Formula; Symmetry; System; Method; Remark; Result
Sc3Co; P63/mmc; on the lattice of Sc3Sn; r2SCAN+rVV10; -; "spin polarization ratio near the Fermi energy -28.61 %; maximum spin magnetic moment on a single atom 1.953 μ_B"
Au2CrO2; P-3m1, #164; +0.5% biaxial strain in the (0001) plane; HISS; -; "spin polarization ratio near the Fermi energy 56.90 %; maximum spin magnetic moment on a single atom 2.618 μ_B; E(ε) − E(0) 0.602 meV per atom; avg. in-plane stress (+ = tension) 1.466 GPa"
CoNi5Mg2C2; I4/mmm, #139; -; r²SCAN; -; "spin polarization ratio near the Fermi energy -6.67 %; maximum spin magnetic moment on a single atom 1.354 μ_B"
VZn3; P6_3/mmc, #194; -; r²SCAN; doubtful; spin polarization ratio near the Fermi energy 0.13 %